DFT results

Q: What does rev-vdW-DF2 give for one Mo atom on a substrate-free 1H-TaS2 single layer with an isolated S vacancy in the upper atomic plane of S (as adsorbed, incident from above, supercell with 47 atoms in the sheet)?
A: The adatom-side work function is 5.67 eV.

Task: estimate the r2SCAN+rVV10 result for the reaction O-H* + AlMe2(OiPr) → O-AlMe2* + iPrOH (first ligand exchange) on hydroxylated α-Al2O3(0001), with 15.3 bridging OH per nm² (slab area 1.37 nm² per cell) (remark: charges from the smooth valence density).
Answer: Bader charge on the reacting Al atom in the transition state 2.38 e

Q: What does HSE06 on r2SCAN geometries give for an O atom (neighbours Ga at 1.94 Å (which has 3 O), Zn at 1.94 Å (5 O), In at 2.18 Å (6 O), In at 2.20 Å (6 O); 3.75 Å from the defect) at an O vacancy holding one H (charge -1; as H on metal; the missing O was bonded to 1 In, 2 Ga and 1 Zn; nearest metals Ga at 2.0 Å, Zn at 2.0 Å, Ga at 2.2 Å, In at 2.4 Å and Zn at 3.3 Å) in amorphous InGaZnO4 (remark: such values missed their lab check; a learned potential made the glass; it may ionize in a larger cell; metals trap two of the electrons, and in HSE06 such forms are almost never as stable as charge +1)?
A: The nuclear quadrupole coupling constant C_Q of ¹⁷O is -2.54 MHz and the quadrupolar asymmetry is 0.45.

Task: estimate the r2SCAN-D4/SMD//B3LYP-D4 with no outer waters result for the aqueous conversion of [Cd(NO3)(H2O)5]⁺ (distorted pentagonal bipyramidal, singlet, ligand bound by 2 O) to [Cd(NO3)(H2O)5]⁺ (octahedral, singlet, ligand bound by 1 O) (ligand, in any protonation state: nitrate) (remark: not checked against measurements).
Answer: ΔG°(25 °C) 8.3 kJ/mol

Q: What does PBEsol give for wurtzite-structure GaN containing 12.5 at.% lithium and 25 at.% titanium relative to total cations (unstressed single-domain crystal, disorder represented by a single Ga30Ti12Li6N48 quasirandom cell) (remark: not checked against measurements)?
A: The piezoelectric modulus e31 is -0.40 C/m², the piezoelectric modulus e15 is -0.15 C/m² and the e31,f piezoelectric coefficient of a substrate-clamped film is -1.01 C/m².

Q: What does rev-vdW-DF2 give for an ordered monolayer of the thiol C10H5F17S (R-SH → RS* + ½ H2, R = 1H,1H,2H,2H-perfluorodecyl) on clean Au(111) (molecular coverage 2.75 nm⁻², 1 per periodic cell) (remark: this kind of calculation missed its lab check; without the metal adatoms that real thiolates bind; such tilts were far too large; without the herringbone reconstruction)?
A: The chain tilt angle from the surface normal is 50 °.

Task: estimate the rev-vdW-DF2 result for the reaction CH2NC(CH3)NC* → CH3CNCH2* + CN* on Ni-terminated δ-Ni2Si(100) (axes b < a < c) (remark: this method missed its lab check).
Answer: Ea from the adsorbed reactant 0.66 eV

Task: estimate the r2SCAN+rVV10 result for initially bare Cu(111), after adsorbing 27.3 O per nm² (0.66 nm² cell) (remark: a rebuilt layer, which a real surface needn't reach; from a provisional projection).
Answer: average back-bond ICOHP to Cu before surface modification (bonds that stay intact, surface Cu that receives 1 added O) -0.83 eV and mean ICOHP per intact Cu–Cu back bond in the modified surface, surface Cu carrying 1 added O -0.78 eV

Task: estimate the PBEsol ΔSCF on r2SCAN+rVV10 geometries result for a surface Hf atom (bonded to 6 O, and to F of the adsorbate; 0.9 Å below the adsorbate-free surface's top heavy atom; one of 3 alike) beside reacted F2 (split into 2 × F (on Hf)) on bare monoclinic HfO2(-111) (coverage 0.76 per nm²) (remark: its lab check passed, but had no case like this; its calibration, in a metal, may not carry over; other products may be lower; less sure for a transition metal in a compound).
Answer: EB(Hf 4f7/2) (adsorbate-free surface E_vac = 0, calibrated to one experimental line) 21.25 eV

Q: What does PBEsol give for tetragonal (P42/nmc) Hf0.5Zr0.5O2 with Al on 6.25% of the cation sites and compensating vacancies on 1.56% of the O sites (clamped to the polar phase's (111) plane at -1% biaxial strain, in its own lowest orientation, one quasi-random Hf15Zr15Al2O63 cell) (remark: the same calculation in r2SCAN+rVV10 missed its lab check; the tetragonal cell is distorted, and is tetragonal only on average)?
A: The energy relative to the polar orthorhombic Pca2_1 film is 3.7 meV per formula unit.

Q: What does B2GP-PLYP-D3(BJ)//ωB97X-D3(BJ) give for the reaction WO2F2(g) + e⁻ → WO2F⁺(g) + F(g) + 2e⁻ (remark: not checked against measurements)?
A: The thermodynamic threshold energy at 0 K is 15.68 eV.

Q: What does r2SCAN-D4//ωB97X-D3(BJ) give for ion-pair production in the gas phase (e + RuH2(PF3)3 → RuH(PF3)3⁺ + H⁻ + e) (remark: not checked against measurements)?
A: The thermodynamic threshold energy at 0 K is 9.58 eV.

Task: estimate the a mean-field microkinetic model on optB88-vdW//rev-vdW-DF2 (worse than guessing on published processes) result for thermal ALD of Ru on Ru(10-15) from Ru(PhEt)(chd), then HCOOH (doses: 10 Pa for 2 s then 100 Pa for 10 s, with 5 s purges, PhEt: ethylbenzene, chd: 1,3-cyclohexadiene) (remark: this model missed its lab check; every site acts as a step edge in the model; the precursor already loosens a ligand as it lands; the model has no sink for the precursor's carbon, so any that stays limits growth).
Answer: minimum temperature of the ALD window, scanned from 50 to 400 °C 50 °C

Q: What does DD-PBE0 give for fluorine substituting for oxygen in amorphous indium gallium zinc oxide (In:Ga:Zn = 1:2:1) (for EF at the conduction band minimum and ½F2 and ½O2 reservoirs, at the oxygen site formerly bound to gallium at 1.84 and 1.87 Å and zinc at 2.33 Å) (remark: a learned potential made the glass; not checked against measurements; one site in one model)?
A: The energy required to form the defect in charge state +1 is -0.71 eV.

Q: What does ωB97M-V//ωB97X-D3(BJ) give for the gas-phase dissociative electron attachment e⁻ + AsH2(NEt2) → AsH2 + NEt2⁻ (remark: not checked against measurements)?
A: The thermodynamic threshold energy at 0 K is 1.52 eV.

Task: estimate the rev-vdW-DF2//r2SCAN+rVV10 result for TaCl5 adsorbed on a full inhibitor layer of aniline (bound by aniline → C6H6N* + ½ H2; 2.0 per nm²), less one molecule per cell, on clean W(110) (simulation cell cross-section 1.48 nm²) (remark: not checked against measurements).
Answer: molecular ΔE_ads (negative for binding) -4.40 eV